DFT results

Calculations on hexagonal Nb2RhAl3 [P6_3/mmc] with HSE06 yield a volume of 15.3 Å³/atom.

With PBEsol, we obtain for the (1 0 0) orthorhombic InGaSSe surface [Pmn2_1] (3.9-Å-thick slab) a computed band gap of 1.07 eV.

With r2SCAN+rVV10, we obtain for orthorhombic YTaN2O [Pmc2_1] (remark: doubtful) a hole mass (harmonic mean over directions) of 1.575 m_e.

With HSE06, we obtain for Cd replacing Al (Cd_{Al}) (site 1 of 2) in monoclinic Ga3AlN3As [Cm] (1 in every 4 substituted) a density of states within about 0.4 eV of the Fermi level of 0.043 states/eV per atom.

Calculations on monoclinic Sr2Pt2Al3GaSi2 [C2] with LDA (remark: doubtful: it includes the strain energy of another functional's geometry) yield an energy of formation of -0.80 eV/atom.

With PBEsol, we obtain for TiNbCo2Pt2Al2 [C222] a volume of 13.8 Å³/atom.

Calculations on neutral Zr on the Pt site (Zr_{Pt}) in hexagonal Zr2PtGa3 [P6_3/mmc] (36-atom host supercell, chemical potentials taken from the elemental phases) with HSE06 (remark: doubtful: it includes the strain energy of another functional's geometry) yield a defect formation energy of 2.44 eV.

With MACE-MPA-0 (machine-learned potential), we obtain for Zr2PtGe [P21/m] (remark: without LO-TO splitting) a top optical phonon of 201 cm-1.

Calculations on a (100) film of HfTi2Al2 (≈7-Å-thick layer with the outermost Al substituted by Mg, indices in the ordered crystal's lattice basis) with HSE12s yield a spin polarisation near the Fermi level of 13.86 % and a largest spin moment on one atom of 1.383 μB.

With r2SCAN+SOC, we obtain for Zr replacing Ca (Zr_{Ca}) in tetragonal CaMgLa2 [P4/mmm] (1 in every 8 substituted) a substitution energy of 1.02 eV.

Calculations on Pd replacing Co (Pd_{Co}) in tetragonal CaCo2BP [I4mm] (1 in every 10 substituted) with optB88-vdW (remark: doubtful: it includes the strain energy of another functional's geometry) yield a substitution energy of 0.74 eV.

Calculations on the (1 1 0) tetragonal Pt3Ni2Au surface [P4/mmm] (7.7-Å-thick slab) with PBEsol yield a surface energy of 2.11 J/m2.

Calculations on the (1 0 0) monoclinic Nb2Se surface [C2/m] (6.9-Å-thick slab) with MS0 (remark: doubtful: it includes the strain energy of another functional's geometry) yield a surface energy of 1.00 J/m2.

With PBEsol, we obtain for neutral W on the Mo site (W_{Mo}) (6-fold site) in triclinic ordered W2.5Mo2.5Ge3 [P1] (32-atom simulation cell) a density of states within about 0.4 eV of the Fermi level of 0.644 states/eV per atom.

Calculations on the (0 0 1) monoclinic ZrSnO4 surface [C2/c] (5.7-Å-thick slab) with r2SCAN yield an electron affinity of 3.50 eV.

Calculations on a (001) film of ScTi3 (t_film ≈ 9 Å, surface ∥ parent {0001}_hex) with PBEsol yield a work function of 4.08 eV.

Calculations on I replacing Br (I_{Br}) in tetragonal Cs2SnBr2Cl4 [I4/mmm] (1 in every 8 substituted) with HSE06+SOC yield a computed gap between filled and empty levels of 2.743 eV.

Experimentally, HfO2 (phase not stated) has an electron affinity of 2.7 eV. With LDA, we obtain for the (1 0 0) monoclinic HfO2 surface [C2/m] (5.2-Å-thick slab) an electron affinity of 3.17 eV.

With rSCAN, we obtain for a neutral Pb vacancy (site 3 of 3) in PbSiO3 [P2/c] (60-atom cell, from the pure elements) (remark: doubtful: it includes the strain energy of another functional's geometry) a defect formation energy of 5.16 eV.

With PBEsol, we obtain for the (010) surface of Ga5PAs2Sb2 [Cm] (6.1 Å film) an ionization energy of 4.94 eV.

Measurements on undoped V2O5 (Pmmn) find a band gap of 2.3 eV. With r2SCAN, we obtain for Pt replacing vanadium (Pt_{V}) in B-V2O5 [C2/c] (1 in every 8 substituted) (remark: doubtful) a computed widest gap near the Fermi level of 1.013 eV.

Calculations on Mn6Co5Ga [Cmmm] with PBEsol yield a density of states within about 0.4 eV of the Fermi level of 0.788 states/eV per atom, a spin polarisation near the Fermi level of 63.90 %, a shear modulus (Hill average) of 108.0 GPa, a Young's modulus (Hill average) of 275.8 GPa, a largest spin moment on one atom of 2.834 μB and a Poisson's ratio (Hill average) of 0.276.

Calculations on tetragonal CrMn2Al [P4/mmm] with MACE-MPA-0 (machine-learned potential) yield an elastic constant C44 of 114.3 GPa and a Poisson's ratio (Hill average) of 0.206.

Calculations on Ga replacing Al (Ga_{Al}) in cubic ScCu4Al [F-43m] (1 in every 4 substituted) with PBEsol yield a density of states within about 0.4 eV of the Fermi level of 0.268 states/eV per atom.